Within rev-vdW-DF2//r²SCAN+rVV10, the reaction AlMe3 → AlMe2* + Me* (AlMe3 = trimethylaluminium) on amorphous Al2O3 surface bearing 7.2 OH groups per nm² (1.11 nm² surface unit cell) (remark: r2SCAN+rVV10 missed its lab check on barriers; includes a surface proton's move; one patch of a glass that a learned potential made; other bonds change too; the slab has a lower form) is found to have a ΔE‡ (from the adsorbed state) of 0.57 eV.